Calculated properties

Q: What does r2SCAN-D4//ωB97X-D3(BJ) give for gaseous CuF(hfac) (name: fluoro(hexafluoroacetylacetonato)copper) (remark: not checked against measurements)?
A: The vertical ionization energy is 10.11 eV and the adiabatic electron affinity is 2.91 eV.

Task: estimate the DFT (PBEsol) result for Bi/Li-substituted CaTiO$_{3}$ in the perovskite structure (1 Ca-site Bi and 1 Ca-site Li per 8 f.u.) (min-energy config. found, stress = 0, SG Pm, axes a$_{pc}$ ≤ b$_{pc}$ ≤ c$_{pc}$) (remark: the same calculation in PBEsol on the r2SCAN+rVV10 structure missed its lab check).
Answer: optical permittivity along a 6.38, optical permittivity along b 6.32 and optical permittivity along c 6.09

Q: What does r2SCAN+rVV10 give for a vacuum-separated ZrO$_{2}$ (111) slab containing 5 cation planes and constructed from the nonpolar orthorhombic structure (space group Pbcn) (indexing cell 5.0 Å × 5.6 Å × 5.2 Å, H$_{2}$O uptake of 4 per 48 Å² per side) (remark: not checked against measurements; the Pbcn crystal isn't quite a minimum; the bare film is only metastable; some molecules are loosely bound and turn easily; sensitive to the arrangement of H)?
A: The change in ionisation energy from the bare film (from the bulk band edge, mean of both faces) is -0.34 eV.

Task: estimate the HSE06 hybrid DFT result for Sr on La's site in rhombohedral LaAlO3 (R-3c) (in its lowest form at each charge) (remark: rough, as the host's stress is far from linear; the supercell may bias an open shell's anisotropy; not checked against measurements).
Answer: lowest principal value of the elastic dipole (positive if it expands the crystal) (charge 0) -3.0 eV, middle principal value of the elastic dipole (positive if it expands the crystal) (charge 0) 2.1 eV and highest principal value of the elastic dipole (positive if it expands the crystal) (charge 0) 3.3 eV

Q: What does r2SCAN ΔSCF on HSE06 geometries give for an In atom (bonded to 2 O at 2.06 to 2.32 Å and 2 P at 2.52 to 2.55 Å; 2.6 Å from the defect's centre; 0.8 Å into the InP from the interface) at interstitial H (charge +1; at the interface) in a stack of HfO$_{2}$/In-terminated InP(001) (remark: atoms' shifts narrowly missed their lab check; one small model of the interface)?
A: The core-level In 3d binding-energy shift (relative to the mean line inside the InP without the defect) is 0.38 eV.

Q: What does HSE06 on r2SCAN geometries give for a Zn atom (bonded to 4 O at 1.97 to 2.07 Å) in a-InGaZnO (In:Ga:Zn = 2:1:3) (non-defective cell, melt-quench realization 7) (remark: such values missed their lab check; a learned potential made the glass)?
A: The quadrupole coupling C_Q of ⁶⁷Zn is -17.7 MHz.

Q: What does r2SCAN ΔSCF on HSE06 geometries give for a Si atom (bonded to 1 O at 1.62 Å and 3 Si at 2.30 to 2.31 Å; bonded to the added O; 7.4 Å into the Si from the interface) at interstitial O (charge 0; 8.1 Å into the Si from the interface) in a stack of SiO$_{2}$/Si(001) stack compressed biaxially by 1.5% (remark: atoms' shifts narrowly missed their lab check; one small model of the interface; the frozen core made Si's shifts 12% too large in test molecules)?
A: The core-level Si 2p binding-energy shift (relative to the same atom without the defect) is 0.55 eV.

Q: What does rev-vdW-DF2 give for the reaction N2H4* → NH2NH* + H* on Mo(110) precovered with 2.3 acac per nm² (1.75 nm² cell, acac: acetylacetonate) (remark: this method missed its lab check on clean surfaces' barriers; the layer has a lower arrangement that the search missed)?
A: The activation barrier from the adsorbed reactant is 0.96 eV and the reverse activation barrier from the separately adsorbed products is 1.73 eV.

Task: estimate the r2SCAN meta-GGA result for an O vacancy with added 2 H near the interface of amorphous Al2O3 on ZnO(11-20) (0.5 angstroms inside the Al$_{2}$O$_{3}$ (amorphous) from interface 1) (remark: one site in one model; not checked against measurements).
Answer: binding energy (positive if bound) relative to 2 free H atoms (charge 0 before and after) 5.65 eV

Task: estimate the PBEsol on HSE06 geometries result for an oxygen interstitial neighboring magnesium at the silicon position in 4H-SiC (No. 186) (4H polytype, charge -1, spin 1/2, on the quasi-cubic site of Si, about Cs symmetry, nucleus: O with 1 C at 1.35 Å, 1 Si at 1.63 Å and 1 Mg at 1.94 Å, part of the defect, 1.35 Å from the atom with the most spin).
Answer: isotropic ¹⁷O hyperfine coupling a -18.0 MHz, axial ¹⁷O hyperfine coupling b (A∥ = a + 2b) -16.0 MHz, quadrupole coupling eQVzz/h of ¹⁷O -7.30 MHz and net spin on the atom (in its Voronoi cell) 0.093 electrons

Task: estimate the rev-vdW-DF2 result for an ordered monolayer of the alkyne C12H5F17 (R-C≡CH → RCC* + ½ H2, R = 1H,1H,2H,2H-perfluorodecyl) on bare RuAl(110) surface (Γ = 3.19 molecules nm⁻², 2/cell) (remark: this kind of calculation missed its lab check; r2SCAN+rVV10's magnetism here may be an artefact; such tilts were far too large).
Answer: mean tilt of the tails from the surface normal 40 degrees

Q: What does ωB97M-V/SMD//B3LYP-D4 give for Si–N bond scission by N(CH$_{3}$)$_{4}$⁺/OH⁻ in water for the Si(NHSiH$_{3}$)$_{2}$(NH$_{2}$)-NHSiH$_{3}$ cluster model of silicon nitride (microsolvated by 3 additional H2O, c(preassociated etchant) = 1 mol/L, associative path) (remark: this method missed its lab check; ωB97M-V's Si-N barriers are far below those from measured etch rates)?
A: The gas-phase electronic part of the Gibbs energy barrier at 25 °C is -78.7 kJ/mol, the continuum solvation part of the Gibbs energy barrier at 25 °C is 52.8 kJ/mol, the zero-point part of the Gibbs energy barrier at 25 °C is 11.5 kJ/mol, the thermal enthalpy part of the Gibbs energy barrier at 25 °C is -1.7 kJ/mol and the entropic (-TΔS) part of the Gibbs energy barrier at 25 °C is 61.1 kJ/mol.

Q: What does DFT (PBEsol) give for isolated Co_ad on pseudomorphic Co_2ML/Rh(111) (remark: not checked against measurements; it's partly embedded in the top layer; the added element's arrangement is assumed)?
A: The hopping diffusion barrier in the easiest direction is 0.341 eV.

Task: estimate the r2SCAN ΔSCF on r2SCAN+rVV10 geometries result for an O atom (in a molecule with no bond to the surface; bonded to B and C; accepting an H bond from O; one of 3 alike) of intact adsorbed B(OMe)3 on α-cristobalite SiO$_{2}$(101) surface with 4.9 single silanol groups per nm² (surface coverage 0.61 nm⁻²) (remark: its lab check passed, but had no case like this).
Answer: core-level O 1s binding energy (from the vacuum level of the adsorbate-free surface, calibrated to one measured line) 539.05 eV, core-level O 1s binding-energy shift (relative to the substrate's own line) 1.08 eV, initial-state part of the O 1s shift (relative to the substrate's own line) 0.87 eV and final-state (screening) part of the O 1s shift (relative to the substrate's own line) 0.21 eV

Q: What does rev-vdW-DF2 give for CH$_{3}$CH$_{2}$O adsorbed on CH$_{3}$-precovered Ru(0001) with 5.9 CH$_{3}$ per nm² (slab cell with a surface area of 1.02 nm²)?
A: The net Bader charge on the adsorbate is -0.50 e, the work function change on adsorption is 0.03 eV and the highest harmonic wavenumber of the adsorbate is 3017 cm-1.

Task: estimate the r2SCAN+rVV10 result for the etch step CF4(g) → CF3 (on 1 Mg and 1 O) + F (on 1 Mg), with the surface's Mg-O parted (CF4 breaking its C-F bond) on bare (100) surface of MgO (A$_{cell}$ = 1.41 nm²).
Answer: change in the cell's outward dipole (with the products adsorbed, from the surface before the step) -0.83 e Å